1. CFe2ScTi (P4/mmm, #123): PBEsol+DMFT largest lasting moment of a d shell in the paramagnet 0.502 μB, largest instantaneous moment of a d shell 1.840 μB, mass enhancement of the quasiparticles 1.445
2. NiVO3 (R-3): PBEsol+DMFT largest lasting moment of a d shell in the paramagnet 1.808 μB, largest instantaneous moment of a d shell 1.874 μB
3. ZnMn2CrO6 (R3), +0.75% biaxial strain in the (0001) plane: PBEsol+DMFT largest lasting moment of a d shell in the paramagnet 3.760 μB, largest instantaneous moment of a d shell 3.866 μB
4. As2BaO8V (C2/m, #12): PBEsol+DMFT largest lasting moment of a d shell in the paramagnet 0.993 μB, largest instantaneous moment of a d shell 1.527 μB